DFT results

## CdZn2S3 (space group I-4m2), -1% biaxial strain in the (001) plane
PBE results
energy relative to the unstrained cell: 1.036 meV/atom
mean in-plane stress, positive in tension: -0.743 GPa

## Ga3Al3N4P2 (space group Cm), -2.4% biaxial strain in the (001) plane
PET-MAD-S 1.6 (machine-learned potential) results
energy relative to the unstrained cell: 12.32 meV/atom
mean in-plane stress, positive in tension: -6.251 GPa

## In4Ga4SSe7 (space group P3m1), -0.75% biaxial strain in the (0001) plane
SevenNet-l3i5+D3(BJ) (machine-learned potential) results
energy relative to the unstrained cell: 0.841 meV/atom
mean in-plane stress, positive in tension: -0.675 GPa

## Ge1 Hf2 N8 Si2 Zr1 (space group No. 5), under uniaxial strain of +1% in the [010] direction
PBEsol results
energy relative to the unstrained cell: 0.624 meV/atom
uniaxial stress, positive in tension: 1.755 GPa

## Li2 Nb1 S6 Ta1 (space group No. 146), biaxial ε∥ = +1%, (0001) plane
PBE results
energy relative to the unstrained cell: 1.128 meV/atom
mean in-plane stress, positive in tension: 0.917 GPa

## Al1 Ga1 In1 P3 (space group No. 44), +3% (001) biaxial strain, out-of-plane dimension fixed
PET-OMAD-S (machine-learned potential) results
energy relative to the unstrained cell: 19.36 meV/atom
mean in-plane stress, positive in tension: 4.433 GPa

## Sn3PtSe8 (space group P-3m1), +0.8% biaxial strain in the (0001) plane
r²SCAN+rVV10 results
energy relative to the unstrained cell: 1.342 meV/atom
mean in-plane stress, positive in tension: 1.089 GPa

## O6 Pb1 Sr1 Ti2 (space group No. 225), biaxial ε∥ = +1%, (001) plane
PBEsol results
energy relative to the unstrained cell: 2.415 meV/atom
mean in-plane stress, positive in tension: 3.503 GPa

## Nb1 O6 Pb2 Sb1 (space group No. 38), biaxial ε∥ = +2.4%, (001) plane
PBEsol results
energy relative to the unstrained cell: 8.719 meV/atom
mean in-plane stress, positive in tension: 3.474 GPa

## Co1 Cu1 Zr2 (space group No. 6), under uniaxial strain of +1.5% in the [001] direction, other dimensions fixed
EAM (force field) results
remark: doubtful: it relaxed to a cell whose proportions differ from the given one's by over 8%
energy relative to the unstrained cell: 2.159 meV/atom
uniaxial stress, positive in tension: 2.759 GPa

## S4 Sn1 Ti1 (space group No. 164), biaxial ε∥ = +0.8%, (0001) plane
SevenNet-0+D3(BJ) (machine-learned potential) results
energy relative to the unstrained cell: 1.221 meV/atom
mean in-plane stress, positive in tension: 1.190 GPa

## CdZnGa4O8 (space group F-43m), -2.4% uniaxial strain along [110]
MACE-MPA-0+D3(BJ) (machine-learned potential) results
energy relative to the unstrained cell: 3.478 meV/atom
uniaxial stress, positive in tension: -4.163 GPa